DFT results

the aqueous cleavage of the Ge-Si bond of GeH(SiH3)(OH)-SiH3 (a cluster model of SiGe) by water, 3 further explicit waters, in pure water, direct path with no adduct by LC-ωPBE-D3(BJ)/SMD//B3LYP-D4 (remark: this method missed its lab check; ωB97M-V's barriers for Ge and SiGe are far above those from measured etch rates) → ΔG‡(25 °C, largest rise from reactants or any earlier minimum) 176.7 kJ mol⁻¹, log10 k (Eyring, per bond, k in s⁻¹, 25 °C, pure water) -18.2
a-SiO$_{2}$ with a surface OH coverage of 4.1 per nm², bis(cyclopentadienyl)cobalt adsorbed, lateral cell area: 1.45 nm² by r2SCAN+rVV10 (remark: not checked against measurements; one patch of a glass that a learned potential made; the slab has a lower form) → adsorption energy for molecular (undissociated) adsorption, negative if favorable -0.90 eV
carbon-doped oxide (SiCOH) with two CH3 for every three Si (amorphous Si$_{27}$C$_{18}$O$_{45}$H$_{54}$ model), reaction Si-CH3 + H2S → Si-SH + CH4 of one molecule with one Si-CH3 bond, arithmetic mean across 3 typical bonds by r2SCAN+rVV10 (remark: this method missed its lab check on reaction energies; the glass is a bond-switching model) → E(reacted glass) + E(gas-phase by-product) − E(pristine glass) − E(gas-phase reactant) -0.67 eV
gaseous ScI, name: scandium monoiodide by r2SCAN-D4//ωB97X-D3(BJ) (remark: not checked against measurements; a ground state's spin is unsure) → IE_v 6.52 eV, adiabatic electron affinity EA_ad 1.10 eV
InGaZnO$_{4}$ (P2/m, No. 10), $\mathrm{H_{i}}$-$\mathrm{V_{Ga}}$, cation-ordered structure, total magnetic moment 1 μB for q = +1 and 0 μB for q = 0 by HSE06 (remark: one charge is never the lowest (negative U); such energies were too low in their lab check) → vertical emission energy for radiative electron capture at charge state +1 0.07 eV, optical ionization energy (vertical) for electron detrapping from charge 0 2.80 eV, E$_{em}$ for hole capture at q = 0 (vertical, if radiative) 0.22 eV, E$_{opt}$ (vertical), hole photoionization to the valence band from charge +1 2.95 eV
Si2N2O (Cmc21), O on N's site next to a vacancy of Si, charge -2, spin 1/2, about C1 symmetry, nucleus: N with 2 Si at 1.64 Å, 2.73 Å from the atom with the most spin by r2SCAN on HSE06 geometries → ¹⁴N NQCC -1.39 MHz, net spin within the atom's Voronoi cell 0.204 electrons
MoOCl$_{4}$* dissociation to MoOCl$_{3}$* + Cl* on NH/Mo(110) with 5.3 NH species/nm², simulation cell of 1.12 nm² in the surface plane by harmonic transition-state theory on RPBE//rev-vdW-DF2 (remark: the layer rearranges into a higher form than its reference, and a lower one may exist; no saddle, as the path falls straight to the products; may be too fast, as any rise to the separated fragments isn't counted) → log10 of the reactive uptake coefficient at 300 °C, excluding site blocking by the layer 0.0
t-Hf$_{0.5}$Zr$_{0.5}$O$_{2}$ (001) slab in vacuum (P42/nmc, 6 cation layers), bare slab biaxially strained by -1.5%, Hf and Zr on alternating cation planes, indices based on a 3.6 × 3.6 × 5.2 Å unit cell by r2SCAN+rVV10 (remark: not checked against measurements; the k-mesh can miss a band edge) → mean electron affinity χ of the two faces, referenced to the bulk conduction band minimum 3.33 eV
2×1-reconstructed clean Si(001), reaction SbH3(g) → SbH2* + H* (dissociative adsorption; SbH2 goes to the Si atom and H to the Ge atom) at the two atoms of one dimer (bare Si and bare Ge), 2.36 nm² slab cell by r2SCAN+rVV10 → zero-point energy correction to the activation energy from the adsorbed state -0.07 eV, ZPE correction to the apparent activation barrier, measured from the separated reactants -0.01 eV, zero-point vibrational contribution to ΔE$_{ads}$ in the pre-reaction state 0.06 eV, zero-point vibrational energy (ZPVE) correction to the reaction energy of the product relative to the separated reactants 0.07 eV
CH$_{3}$C(a) → CH$_{3}$(a) + C(a) on the ruthenium (0001) surface by rev-vdW-DF2 (remark: a stray imaginary mode, so a lower structure may lie near) → C–C separation in the transition state of the bond undergoing scission 2.08 Å, magnitude of the imaginary frequency at the transition state in the rigid-slab approximation 429 cm-1, q$_{ads}$(TS), net Bader charge -0.59 e, ΔE$_{ZPE}$‡ for the forward reaction -0.07 eV
substitutional B at a lattice site 2.2 Å below the stepped Rh(211) surface, relaxed B position: off-site by RPBE on rescaled rev-vdW-DF2 geometries (remark: the same calculation in rev-vdW-DF2 missed its lab check on pure metals) → ΔE for host + BH$_{3}$(g) → host with B in place of one Rh + 3/2 H$_{2}$(g) + Rh(s) -0.61 eV, seg. energy (ref. like site at depth 4.5 Å, negative favors this site) -0.84 eV
an adlayer of atomic H on Co/Si-terminated CoSi2(110), 1.21 nm² cell by RPBE//rev-vdW-DF2 (remark: not checked against measurements) → mean formation energy per adsorbate at 0.8 per nm², against H$_{2}$(g) -0.14 eV, mean formation energy per adsorbate at 4.9 per nm², against H$_{2}$(g) -0.21 eV, mean formation energy per adsorbate at 7.4 per nm², against H$_{2}$(g) -0.20 eV, mean formation energy per adsorbate at 9.9 per nm², against H$_{2}$(g) -0.21 eV, mean formation energy per adsorbate at 12.4 per nm², against H$_{2}$(g) -0.18 eV, mean formation energy per adsorbate at 14.8 per nm², against H$_{2}$(g) -0.15 eV
pristine (100) surface of TiN, reaction SiMe3(NMe2) → C5H14NSi* + H* (by C-H scission, with the H going to the surface's N; SiMe3(NMe2) = (dimethylamino)trimethylsilane), 1.16 nm² slab cell, gas phase at 10 Pa by transition-state theory on r2SCAN+rVV10 (remark: this method missed its lab check on sticking probabilities; the product can fall back, so it assumes a further step that takes 1 s; with estimated vibrations) → log10 of the net turnover frequency in s⁻¹ at 150 °C, neglecting competing reactions -12.9, log10 of the net turnover frequency in s⁻¹ at 250 °C, neglecting competing reactions -13.5, log10 of the net turnover frequency in s⁻¹ at 350 °C, neglecting competing reactions -14.0, log10 of the net turnover frequency in s⁻¹ at 450 °C, neglecting competing reactions -14.2
amorphous In-Ga-Zn-O (In:Ga:Zn = 5:1:3), In atom (bonded to 5 O and 1 H; to 6 O without the defect; 2.16 Å from the defect) at an O vacancy holding two H (charge +2; as one H on metal and a hydroxyl; the missing O was bonded to 3 In and 1 Zn; nearest metals In at 2.0 Å, In at 2.5 Å, In at 2.6 Å, Zn at 2.6 Å and In at 3.6 Å) by r2SCAN (remark: such values missed their lab check, which had only other elements; a learned potential made the glass) → nuclear quadrupole interaction constant C_Q(¹¹⁵In) 185 MHz, EFG asymmetry parameter η 0.69
anatase-phase TiO$_{2}$ with 2 Gd substituted for Ti and 1 O atom removed in a cell of 16 formula units, lowest-energy config. found, stress = 0, SG P1, ideal anatase axes, a ≤ b, single domain, const. strain, T = 0 K by PBEsol (remark: the same calculation in r2SCAN+rVV10 missed its lab check; the anatase cell is probably only metastable; seems to include a switch that may be irreversible; the cell is polar, so this may be a frozen ferroelectric's response) → secant permittivity along b between ±1 MV/cm 80.6, polarization change ΔP along b under a field of 1 MV/cm applied in the stiffer sense 4.13 μC/cm2, charged energy density for a b-axis field of 1 MV/cm with the dielectrically stiffer polarity 2.02 J/cm³, induced polarization ΔP at E = 1 MV/cm in the more polarizable sense of b 9.97 μC/cm2, volumetric capacitive energy density at 1 MV cm⁻¹ along b, for the field sign giving the larger induced polarization 2.26 J/cm³
gas-phase dissociative ionization e⁻ + GeHMe → GeH + CH3⁺ + 2 e⁻ by B2GP-PLYP-D3(BJ)//ωB97X-D3(BJ) (remark: not checked against measurements) → reaction threshold energy from thermochemistry at 0 K 12.42 eV
an O vacancy near the interface of SiO2 on Si0.75Ge0.25(110) strained to Si, 0.6 Å into the amorphous SiO2 from interface 2, at a site bonded to 2 Si, Fermi level at the VBM of Si0.75Ge0.25, against O2 molecules by HISS (remark: one site in one model; not checked against measurements) → defect formation energy E$_{f}$ for q = +1 7.54 eV, defect formation energy E$_{f}$ for q = 0 4.78 eV
diamond cubic Si (Fd$\bar{3}$m, No. 227), $\mathrm{Tc_{i}}$, total magnetic moment 0 μB for q = +1 and 1 μB for q = 0 by HISS (remark: such values missed their lab check) → structural relaxation energy of the q = +1 state from the atomic positions of the q = 0 state 0.02 eV, Huang–Rhys factor on the q = +1 potential energy surface, starting from the q = 0 structure 0.61, energy of the effective phonon mode at charge +1, 1D configuration coordinate for the +1/0 transition 30 meV, structural relaxation energy of the q = 0 state from the atomic positions of the q = +1 state 0.02 eV, Huang–Rhys factor on the q = 0 potential energy surface, starting from the q = +1 structure 0.60, energy of the effective phonon mode at charge 0, 1D configuration coordinate for the +1/0 transition 29 meV
gaseous SiI2, name: diiodosilylene by ωB97X-D3(BJ) → zero point energy (ZPE) 0.052 eV
the gas-phase silylation Nb(CH3O)5 + Si2H6 → Nb(CH3O)4(SiH3) + SiH3OCH3 by transition-state theory with Eckart tunneling on PW6B95-D3(BJ)//ωB97X-D3(BJ) (remark: not checked against measurements) → log10 of the high-pressure-limit rate constant (cm³ molecule⁻¹ s⁻¹) at 100 °C -25.4, log10 of the high-pressure-limit rate constant (cm³ molecule⁻¹ s⁻¹) at 200 °C -23.4, log10 of the high-pressure-limit rate constant (cm³ molecule⁻¹ s⁻¹) at 300 °C -22.0, log10 of the high-pressure-limit rate constant (cm³ molecule⁻¹ s⁻¹) at 400 °C -21.0
SrTiO$_{3}$ perovskite, +3% biaxially strained (110) film, Cc structure by LDA (remark: not checked against measurements) → E(strained) − E(stress-free) 100.5 meV per formula unit, mean in-plane stress (positive for tension) 8.7 GPa
α-Al2O3 (R-3c), C on Al's site next to Ca on Al's site, charge 0, C1 symmetry, local vibrational mode: the 3rd highest of 3, mostly of atoms other than the defect's C by r2SCAN (remark: its lab check passed, but had no case like this) → mode frequency (harmonic) 1074 cm-1, harmonic vibrational wavenumber after ¹²C → ¹³C isotopic substitution of the defect's C 1071 cm-1
amorphous Ga$_{2}$O$_{3}$ (a-Ga$_{2}$O$_{3}$), O atom (neighbours Ga at 2.11 Å (which has 5 O), Ga at 2.13 Å (5 O), Ga at 2.24 Å (6 O); H at 0.979 Å; 0.98 Å from the defect) at interstitial H (charge 0; as a hydroxyl; nearest metals Ga at 2.2 Å, Ga at 2.6 Å, Ga at 2.7 Å, Ga at 2.7 Å and Ga at 2.7 Å) by HSE06 on r2SCAN geometries (remark: not checked against measurements; a learned potential made the glass; this form is never the stable one in HSE06) → ¹⁷O a$_{iso}$ -37.8 MHz, smallest-magnitude principal value of the ¹⁷O hyperfine tensor -26.9 MHz, ¹⁷O hyperfine coupling A$_{yy}$ (intermediate-magnitude principal value) -27.3 MHz, ¹⁷O hyperfine coupling A$_{zz}$ (largest-magnitude principal value) -59.1 MHz
reaction Ir(cod)(Cp)* → Ir(cod)* + (Cp)* on Ir(111), cod: 1,5-cyclooctadiene by optB88-vdW//rev-vdW-DF2 (remark: this method puts whole depositions too far uphill) → reaction energy E$_{rxn}$, non-interacting separate adsorbates -2.79 eV